Simulation summary

a free-standing (111) slab of polar orthorhombic (Pca21) Hf0.5Zr0.5O2 with 3 cation layers (P along c, Hf and Zr ordered on alternate planes, 1×2 in-plane supercell, transfer of 1 O²⁻ per 91 Å² from the negative side to the positive side) was studied in r2SCAN+rVV10 (remark: not checked against measurements), where its interlayer separation Δz between cation planes 1 and 2 (plane 1 at the positive polar surface) equals 3.009 Å and its interlayer separation Δz between cation planes 2 and 3 (plane 1 at the positive polar surface) equals 2.938 Å.